Simulation summary

We ran DFT-PBEsol on the point defect Au_{Ag} (site 2 of 3) in CuAg3Co3 [R3m] (x_Au = 16.7%) and found that its density of states within about 0.4 eV of the Fermi level is 0.796 states/eV per atom, its spin polarisation near the Fermi level is -61.99 %, its net spin moment of the cell is 10.12 μB and its largest spin moment on one atom is 1.770 μB.

We ran DFT (LDA) on a slab cut parallel to the (10-10) plane of In6MgCa2 (thickness t ≈ 11 Å (ordered-cell indices)) and found that its density of states within about 0.2 eV of the Fermi level is 0.410 states/eV per atom.

When the point defect Va_{Cr} (q = 0) (site 2 of 3) in AlCr7VTa3 [P3m1] (36 atoms/cell) is calculated with GAM, the density of states within about 0.4 eV of the Fermi level is 0.949 states/eV per atom.

We ran DFT-PBEsol on VMn2Zr [P4/mmm] and found that its density of states within about 0.4 eV of the Fermi level is 0.883 states/eV per atom, its spin polarisation near the Fermi level is -23.61 % and its largest spin moment on one atom is 0.509 μB.

We ran AM05 on the point defect Pb_{i} (q = 0) in PbTi2Ba3O9 [P-3m1] (30-atom supercell, elemental reference states) (remark: doubtful: it includes the strain energy of another functional's geometry) and found that its defect formation energy is 5.44 eV.

When AlInAuCuTe4 [I-4] is calculated with DFT-PBEsol, the energy of formation is -0.22 eV per atom.

When GaAlZr12O2 [R-3] is calculated with LAK (remark: doubtful: it includes the strain energy of another functional's geometry), the energy of formation is -0.81 eV per atom.

When the point defect Cr_{Mo} in Mo2Si [I4/mcm] (on 1 of 16 sublattice sites) is calculated with BEEF-vdW, the substitution energy is 0.47 eV.

When the point defect v_{Sb} (q = 0) in Sc4SbTe3 [Cmmm] (32 atoms/cell) is calculated with DFT (LDA), the density of states within about 0.4 eV of the Fermi level is 0.681 states/eV per atom.

When InRhY [P-62m] is calculated with DFT (LDA) (remark: doubtful: it includes the strain energy of another functional's geometry), the energy of formation is -0.76 eV per atom.

We ran DFT-HSE06 on the (010) surface of SrZrPdTe3 [P21/m] (8.2 Å film) and found that its computed smallest direct gap is 1.234 eV.

We ran DFT-r2SCAN on the point defect Au_{Ru} in Ga5RuU [P4/mmm] (x_Au = 25%) (remark: not the ground state; doubtful: the cells may be in different spin or electronic states, so their differences needn't come from the stated change) and found that its net spin moment of the cell is 0.190 μB.

We ran mBEEF on the point defect Ge_{C} in ZnCN2 [C2] (on 1 of 8 sublattice sites) (remark: doubtful: it includes the strain energy of another functional's geometry) and found that its substitution energy is 3.32 eV.

When GaPd4La2As3 [C222] is calculated with r²SCAN+D3(BJ)-ATM, the density of states within about 0.4 eV of the Fermi level is 0.436 states/eV per atom.

When the Ru6TaTi5 (0 0 1) surface [Immm] (13.0-Å-thick slab) is calculated with HISS, the density of states within about 0.2 eV of the Fermi level is 0.413 states/eV per atom.

When ZrI2Cl [Amm2] is calculated with HSE06+D3(BJ), the computed gap between filled and empty levels is 0.830 eV.

We ran MACE-MPA-0 (machine-learned potential) on Au2Co3Ta2 [R-3m] and found that its elastic constant C44 is 50.87 GPa, its Poisson's ratio (Hill average) is 0.346, its longitudinal speed of sound in a polycrystal is 3.998 km/s, its transverse speed of sound in a polycrystal is 1.940 km/s and its elastic Debye temperature is 261.8 K.

We ran DFT-HSE06 on a slab cut parallel to the (110) plane of Co2NbMg (slab thickness of about 11 Å) (remark: doubtful) and found that its work function is 4.29 eV.

When the point defect Si_{C} in AlTa2C MAX phase (on 1 of 8 sublattice sites) is calculated with r²SCAN+rVV10, the density of states within about 0.4 eV of the Fermi level is 0.317 states/eV per atom.

We ran evGW0@r²SCAN on the point defect v_{O} (q = 0) (next to 1 Cd, 1 Mg and 2 Zn) in Zn4CdMgO6 [P3] (36 atoms/cell) and found that its computed widest gap near the Fermi level is 3.287 eV and its computed gap between filled and empty levels is 3.287 eV.

We ran r²SCAN+SOC on In2IrLa [Cmcm] and found that its density of states within about 0.2 eV of the Fermi level is 0.479 states/eV per atom.

When the point defect Ag_{Cu} in Al7Cu [Fm-3m] (x_Ag = 12.5%) is calculated with DFT (LDA) (remark: doubtful: the k-mesh, or the interpolation on it, may be too coarse), the density of states within about 0.4 eV of the Fermi level is 0.366 states/eV per atom.

When InAsO4 [Cmcm] is calculated with rMS-RPBEl, the computed widest gap near the Fermi level is 2.060 eV and the computed gap between filled and empty levels is 2.060 eV.

When the Cu2NiSr (11-20) surface [R3m] (4.1-Å-thick slab) is calculated with DFT-HSE06, the density of states within about 0.2 eV of the Fermi level is 0.403 states/eV per atom.